With HSE, we obtain for AgInTe3Zn (010) [Cm] (8.9 Å film) a specific surface energy of 0.23 J/m².
Calculations on Si9Sn7 [Pmm2] with r²SCAN yield an a-axis lattice constant of 4.186 Å, a b of 4.188 Å and a unit-cell edge length c of 23.84 Å.
Calculations on a (100) film of Ca2AlF8 (about 13 Å thick (on the ordered crystal's own axes), with Mg for the outermost Ca) with HSE yield a density of states within about 0.2 eV of the Fermi energy of 0.436 states/eV per atom.
Calculations on a germanium-on-nitrogen substitution (GeN) in MoNNa5O4 [Cmcm] (1 in 4) with r²SCAN yield an a-axis lattice constant of 9.787 Å, a b of 5.967 Å, a unit-cell edge length c of 10.62 Å, a mean shortest interatomic distance from the doping site of 2.372 Å and a ΔV/V (per-atom volumes) of 3.324 %.
Calculations on a neutral vacant antimony site (VSb) (site 1 of 5) in Al4AsGa2Sb5 [C2] (36-atom cell) with r²SCAN+D3(BJ)-ATM (remark: doubtful: the moment doesn't fit the electron count, so bands are partly filled on this k-mesh) yield a M_tot per cell of 0.833 Bohr magnetons and a maximum spin magnetic moment on a single atom of 0.100 Bohr magnetons.
Calculations on the (110) surface of Nb3Au [P4/mmm] (9.5 Å film) with GGA-PBEsol (remark: doubtful) yield a density of states within about 0.2 eV of the Fermi energy of 1.063 states/eV per atom.
Calculations on La4Se3Sn (100) [I4/mmm] (15.4 Å film) with optPBE-vdW yield a work function of 3.05 eV.
Calculations on AsCoNi (10-10) [P-62m] (20.8 Å film) with SG4 yield a density of states within about 0.2 eV of the Fermi energy of 0.841 states/eV per atom.